{"formula": "BiInO3", "sg": "Pnma", "case": "Bi 4f7/2 core level", "xc": "hybrid DFT (HSE06)", "binding energy relative to the valence band maximum [eV]": 155.62}